Calculated properties

The reaction RuO4 → RuO4* (in which the surface's Si-N bond parts) at a full inhibitor layer of acetic acid (bound by AcOH + NH2* → C2H3O2* + NH3; 4.3 per nm²) on amorphous Si3N4 with 4.3 NH2 and 4.3 NH per nm² (1.16 nm² cell) was studied in rev-vdW-DF2//r²SCAN+rVV10 (remark: not checked against measurements; from a constrained structure, not a true saddle; its edge-sharing tetrahedra may be unusually reactive; its electronic state is in doubt; one patch of a glass that a learned potential made; the slab has a lower form), where its saddle-point energy relative to the isolated reactants equals 3.73 eV, its reaction barrier from the adsorbed state equals 4.27 eV and its shift of the transition-state energy by the inhibitor, inhibited less uninhibited surface, each at its best site equals 3.40 eV.
The Cd<sub>Au</sub> defect in Au was studied in r2SCAN (remark: the same calculation in PBEsol missed its lab check), where its defect relaxation volume equals 1.8 Å³, its formation energy sensitivity to equibiaxial tensile strain in the (111) plane, ∂E<sub>form</sub>/∂ε equals -9 meV/% and its dE_f/dε (uniaxial stress ∥ [100], tensile ε > 0) equals -1 meV/%.
Within LDA, a bilayer of α-In2Se3-type In2S3 (fourfold side down) in AbBcA BaAcB stacking (sites labeled bottom to top, uppercase for anions and lowercase for cations) (remark: not checked against measurements; rough, as the gap is nearly or fully closed; a layer's own planes slip at some shifts, so it may keep its form only by symmetry) is found to have a VBM energy with the top-side vacuum level set to zero of -7.172 eV and a conduction band minimum relative to the top vacuum level of -7.212 eV.
C on O's site in α-quartz SiO2 (P3221) (charge +1, spin 1/2, about C1 symmetry, nucleus: O with 2 Si at 1.60 to 1.61 Å, 2.63 Å from the atom with the most spin) was studied in HSE06 (remark: this charge is never the stable one), where its p-projected spin magnetization within the atom's PAW sphere equals 0.011 electrons.
Within LAK on r²SCAN geometries, a Zn atom (bonded to 5 O; 3.78 Å from the defect) at an O vacancy (charge +2; the missing O was bonded to 1 In, 2 Ga and 1 Zn; nearest metals Zn at 2.3 Å, In at 2.6 Å, Ga at 2.8 Å, Ga at 2.9 Å and Ga at 3.1 Å) in amorphous In-Ga-Zn oxide (In:Ga:Zn = 1:3:6) (remark: such values missed their lab check; a learned potential made the glass) is found to have a ⁶⁷Zn NQCC (C_Q) of 26.5 MHz.
Within HSE06 on r²SCAN geometries, an O atom (bonded to 1 Ga and 2 Zn; 3.83 Å from the defect) at an O vacancy (charge 0; the missing O was bonded to 4 Zn; nearest metals Zn at 1.6 Å, Zn at 1.7 Å, Zn at 1.7 Å, Zn at 1.9 Å and Zn at 3.7 Å) in amorphous GaZnO_x (Ga/Zn = 1/5) (remark: such values missed their lab check; a learned potential made the glass) is found to have a ¹⁷O quadrupolar coupling constant C_Q of -4.57 MHz.
A Zn atom (bonded to 3 O and 1 H; to 4 O without the defect; 1.88 Å from the defect) at an O vacancy holding one H (charge -1; as H on metal; the missing O was bonded to 1 Ga and 2 Zn; nearest metals Ga at 1.8 Å, Zn at 2.0 Å, Zn at 2.7 Å, Ga at 3.0 Å and Ga at 3.3 Å) in amorphous InGaZnO4 (cooled at 3 K/ps) was studied in LAK on r²SCAN geometries (remark: such values missed their lab check; a learned potential made the glass; metals trap two of the electrons, and in HSE06 such forms are almost never as stable as charge +1; includes a lasting rearrangement of the glass), where its ⁶⁷Zn NQCC (C_Q) equals 38.1 MHz.
Within harmonic transition-state theory on r²SCAN+rVV10//rev-vdW-DF2, AlHI(ads) → AlI(ads) + H(ads) on IrAl(110) with mixed Al/Ir termination (remark: the same calculation in rev-vdW-DF2 missed its lab check on barriers) is found to have a 300 °C reverse rate constant per site at unit coverages, log10(k/s⁻¹) of 11.0.